DFT results

Crystal	Space group	System	Theory	VBM depth below vacuum [eV]
lanthanum lutetium oxide (LaLuO<sub>3</sub>)	P3m1	(11-20) face, 7.5 Å film	GGA-PBE	4.17